{"compound": "hexagonal Be", "space_group": "P63/mmc", "system": "cleavage along the (11-20) plane, for a stepped cleave in a cell measuring 3.57 by 7.84 Å", "method": "r2SCAN", "remark": "not checked against measurements", "relaxed work of separation (both faces together, for the lowest structure found in r2SCAN) [J/m²]": 4.37}
{"compound": "amorphous Ga-Zn oxide (Ga:Zn = 1:2)", "system": "Zn atom (bonded to 4 O; 3.58 Å from the defect) at an O vacancy holding one H (charge -1; as H on metal; the missing O was bonded to 2 Ga and 1 Zn; nearest metals Zn at 1.6 Å, Ga at 1.8 Å, Zn at 3.0 Å, Ga at 3.2 Å and Zn at 3.3 Å)", "method": "LAK on r2SCAN geometries", "remark": "such values missed their lab check; a learned potential made the glass; metals trap two of the electrons, and in HSE06 such forms are almost never as stable as charge +1", "quadrupole coupling C_Q of ⁶⁷Zn [MHz]": 19.1}
{"compound": "amorphous multicomponent oxide with In, Ga and Zn cations in a mole ratio of 1:1:4", "system": "O atom (bonded to 1 Ga and 3 Zn; 3.43 Å from the defect) at an O vacancy (charge 0; the missing O was bonded to 1 In, 1 Ga and 2 Zn; nearest metals Ga at 1.6 Å, Zn at 1.7 Å, In at 2.4 Å, Zn at 2.6 Å and Zn at 3.3 Å)", "method": "r2SCAN", "remark": "such values missed their lab check; a learned potential made the glass", "quadrupole coupling C_Q of ¹⁷O [MHz]": 2.52, "field-gradient asymmetry η": 0.54}
{"compound": "elementary step CHCHC* + O* → CCHC* + OH* on Ru(0001)", "method": "r2SCAN+rVV10//rev-vdW-DF2", "remark": "not checked against measurements", "reaction energy (each species adsorbed separately) [eV]": 0.87}
{"compound": "formation of O* and Si* from SiO* on a γ-TiAl(110) slab terminated by its Al layer", "method": "r2SCAN+rVV10//rev-vdW-DF2", "remark": "the same calculation in rev-vdW-DF2 missed its lab check; the saddle has no imaginary mode on a rigid slab; the slab's lower magnetic state isn't used", "activation barrier from the adsorbed reactant [eV]": 0.06, "energy of the transition state relative to the gas-phase reactant [eV]": -3.23}
{"compound": "reaction Al(CH3)3Cl* + TiCpCl2* → Ti(CH3)CpCl2* + Al(CH3)2Cl* on Al-terminated Al3Ti(110)", "method": "RPBE//rev-vdW-DF2", "remark": "this method puts whole depositions too far uphill; an adsorbate has partly split", "reaction energy (each species adsorbed separately) [eV]": 0.90}
{"compound": "wz-AlN with a cation-site B concentration of 16.7%", "system": "stress-free, Al40B8N48 SQS supercell, one configuration", "method": "HSE06", "remark": "the same calculation in r2SCAN+rVV10 missed its lab check", "optical permittivity perpendicular to c": 4.26, "optical permittivity along c": 4.43}
{"compound": "intermediate of the gas-phase ligand exchange TiCl4 + Al(N(CH3)2)3 → Ti(N(CH3)2)Cl3 + Al(N(CH3)2)2Cl", "system": "on the singlet surface, new bonds made with the old ones still present", "method": "r2SCAN-D4//ωB97X-D3(BJ)", "remark": "not checked against measurements", "enthalpy at 298 K relative to the separated reactants [kJ/mol]": -117.8}
{"compound": "process e⁻ + Sn(O2CH) → Sn⁻ + O2CH (DEA, gas phase)", "method": "ωB97M-V//ωB97X-D3(BJ)", "remark": "not checked against measurements", "thermochemical threshold energy at 0 K [eV]": 3.04}
{"compound": "clean Si(001)-2×1, strained by −1.5% in its plane", "system": "neutral C atom on Si's site, lateral cell size 2.29 nm²", "method": "r2SCAN+rVV10", "remark": "its k-points omit Γ, so the gap may be too wide", "highest occupied level of the slab (with C in the third atomic layer (between the dimer rows), relative to vacuum) [eV]": -5.31, "lowest unoccupied level of the slab (with C in the third atomic layer (between the dimer rows), relative to vacuum) [eV]": -4.71, "highest occupied level of the slab (with C in the third atomic layer (under a dimer row), relative to vacuum) [eV]": -5.31, "lowest unoccupied level of the slab (with C in the third atomic layer (under a dimer row), relative to vacuum) [eV]": -4.67}
{"compound": "gas-phase dissociative electron attachment e⁻ + TaCl4(OPh) → TaCl4 + OPh⁻", "method": "B2GP-PLYP-D3(BJ)//ωB97X-D3(BJ)", "remark": "not checked against measurements", "thermochemical threshold energy at 0 K [eV]": 1.28}
{"compound": "non-crystalline HfO2 with 6.7 surface OH groups per square nanometer", "system": "reaction O-H* + Ru(EtCp)(NC4H4) → O-Ru(NC4H4)* + EtCpH (Ru(EtCp)(NC4H4) = (ethylcyclopentadienyl)(pyrrolyl)ruthenium), slab cell with a surface area of 1.19 nm²", "method": "ωB97M-V//r2SCAN+rVV10", "remark": "r2SCAN+rVV10 missed its lab check on barriers; one patch of a glass that a learned potential made", "activation barrier (from the adsorbed state) [eV]": 2.91, "transition-state energy (relative to the separated reactants) [eV]": 0.88}